Simulation summary

Task: estimate the r2SCAN+U result for Ba2CoO4 (P21/c).
Answer: minimum cobalt–oxygen bond distance d_min 1.77 angstrom and minimum barium–oxygen bond distance d_min 2.60 angstrom

Q: What does r2SCAN+rVV10 give for alpha-V2O5 (T = 600 K)?
A: The median free path ℓ of the phonons that carry heat is 5.0 nm, the median group velocity of heat-carrying phonons is 3.3 km s⁻¹ and the thermal-conductivity-weighted median phonon lifetime is 1.5 ps.

Task: estimate the HSE06 + spin-orbit coupling result for free carriers (electrons) in In(NO3)3 (Cc, #9) (remark: The electrons are so heavy that they may hop rather than move in bands, which the calculation assumes).
Answer: Seebeck coefficient at 600 K and a carrier concentration of 1e+18 cm⁻³ -797 μV/K, Seebeck coefficient at 600 K and a carrier concentration of 1e+19 cm⁻³ -598 μV/K, Seebeck coefficient at 600 K and a carrier concentration of 1e+20 cm⁻³ -400 μV/K and Seebeck coefficient at 600 K and a carrier concentration of 1e+21 cm⁻³ -197 μV/K

Q: What does r2SCAN give for Na2BeB2O5 (C2/c)?
A: The Na-projected mean phonon frequency is 194 cm^-1, the Be-projected mean phonon frequency is 677 cm^-1, the B-projected mean phonon frequency is 923 cm^-1 and the O-projected mean phonon frequency is 526 cm^-1.